First-principles data

Formula & Symmetry & Functional & CIE 1976 lightness & CIE 1976 a* coordinate & CIELAB b* & CIE 1976 a,b chroma \\
\hline
YAg3Ga & Pmmn, no. 59 & r²SCAN & 76 & 0.00 & -4 & 4 \\
BaPd4P2 & Cmmm & r²SCAN & 72 & 1 & -2 & 2 \\
Sr2Ru2As2N & C2/m, no. 12 & r²SCAN & 73 & -3 & 4 & 5 \\
SrPtCuAl5 & Imm2, no. 44 & r²SCAN & 80 & -1 & -3 & 3 \\
Cs2CaYbAs2 & P-4m2, no. 115 & r2SCAN+rVV10 & 56 & -1 & -9 & 9 \\
Ca2Ir2GaGe3 & Cm, no. 8 & r²SCAN & 74 & 1 & 6 & 6 \\
In7Sn2Bi3 & P2/m, no. 10 & r2SCAN+rVV10 & 93 & 0.00 & 0.00 & 0.00 \\
LaRhPtIn2 & P4/nmm, no. 129 & r²SCAN & 77 & -3 & 5 & 6 \\